DFT results

crystal	space group	method	softest optical mode frequency at q = 0 (negative if unstable) [cm-1]
O3SnTi	#11	PBEsol	47.51
Bi2InY	#123	PET-OMat-S (machine-learned potential)	33.65
YAgAl	P-6m2	PBEsol	69.40
scheelite LuNbO4	I41/a	PBEsol	99.85
AsGa4InSb4	#44	PET-MAD-S 1.6 (machine-learned potential)	49.16
CGe3Si6	#160	SevenNet-l3i5 (machine-learned potential)	59.23
GaLa2NiSi2	#44	PET-OMat-S (machine-learned potential)	77.21
GeI3In	#63	MACE-MPA-0 (machine-learned potential)	-37.06
Ca2LaIr	Pnma	PET-MAD-S 1.6 (machine-learned potential)	35.48
AgHfMgZr	#99	PBEsol	97.40
FePdNi4	C2/m	EAM (force field)	131.7
Ca6Mg2N	#225	PET-OMat-S (machine-learned potential)	42.44